Computed values

a-InGaZnO₄ cooled at a rate of 3 × 10¹² K/s, In atom (bonded to 5 O at 2.10 to 2.20 Å), defect-free, quenched sample 5 by r²SCAN (remark: such values missed their lab check, which had only other elements; a learned potential made the glass) → C_Q(¹¹⁵In) -131 MHz, EFG tensor asymmetry 0.56